At the GGA-PBEsol level, monoclinic Ca2HfZrSb2P2 (space group P2/m, no. 10) shows a heat of formation of -0.94 eV atom⁻¹.

According to HSE, trigonal Cd3Zn5O8 (space group P3m1, no. 156) has a computed lowest direct band-gap energy E_dir of 1.298 eV.

According to r²SCAN, hexagonal Be (space group P63/mmc, no. 194) has an out-of-plane (c-axis) ρλ product of 23.53 10⁻¹⁶ Ω m².

At the AM05 level, monoclinic Y4BiP2Se (space group P2/m, no. 10) (remark: doubtful: it includes the strain energy of another functional's geometry) shows a heat of formation of -1.51 eV atom⁻¹.

At the SevenNet-0 (machine-learned potential) level, Nb11Cu (space group Immm) (remark: without LO-TO splitting) shows a top zone-centre optical mode of 175 cm^-1.

At the vdW-DF3-opt2 level, Cs2RbIrCl6 (space group Fm-3m) shows a heat of formation of -1.61 eV atom⁻¹.

According to DFT-LDA, trigonal AuSnSb (space group P3m1, no. 156) has a density of states within about 0.2 eV of the Fermi energy of 0.448 states/eV per atom and an average Fermi velocity of 11.01 10⁵ m/s.

At the SevenNet-0 (machine-learned potential) level, B20 RuGe (space group P213, no. 198) (-0.5% [110] uniaxial strain) shows an E_strain of 0.024 meV/atom and a uniaxial normal stress (compression negative) of -0.106 GPa.